DFT results

formula, symmetry, theory, result
Fr2LiPuI6, Fm-3m, r2SCAN+U, saturation magnetisation μ_0M_s 0.13 T
monoclinic Cr1 F4 Mg1, #15, r2SCAN+U, dE_g/dP -34.9 meV/GPa; calculated dE_g/d ln V 1.86 eV; calculated aV (lowest direct gap) 1.85 eV; fractional change in magnetic moment per fractional change in volume 0.04; bulk modulus (K) 53.3 GPa